Simulation summary

Calculations on Fe₂AlO₂(BO₃) [No. 55] with Boltzmann equation in r2SCAN+U yield a κC/(κP + κC) at T = 600 K (r2SCAN+U phonon BTE) of 19.53 % and a mean relative phonon linewidth at 600 K (BTE, r2SCAN+U) of 3.70 %.